DFT results

compound; symmetry; system; theory; remark; result
BaCa3Pd; Pm-3m; -; r2SCAN+SOC; -; density of states within about 0.4 eV of the Fermi level 0.843 states/eV per atom
Cs2UI4Br2; I4/mmm; -; DFT (PBEsol); -; largest spin moment on one atom 1.947 μB
FePtNi; -; (100)-cut slab, about 8 Å thick (on the ordered crystal's own axes), with Pd for the outermost Fe; MS-PBEl; -; work function 4.95 eV
Li3Ba2TaN4; C2/c; (001)-oriented surface, 14.4 Å film; MACE-MPA-0 (machine-learned potential); -; surface energy 0.64 J/m²
CoPt2Cu; R3m; -; EAM (force field); without LO-TO splitting; highest zone-center phonon 266 cm⁻¹
NbSi; P213; (001)-oriented surface, 5.0 Å film; HSE12s+SOC; -; density of states within about 0.2 eV of the Fermi level 0.533 states/eV per atom
Pb3S2Br2; C2/m; (001)-oriented surface, 7.6 Å film; DFT (LDA); -; electron affinity 4.20 eV
LaYSc2O6; Pmn21; (110)-oriented surface, 9.3 Å film; hybrid DFT (HSE06); -; "mean distance to the nearest neighbour 2.077 Å; distance between the film's outermost nuclei 8.983 Å; shortest distance between two atoms 1.949 Å"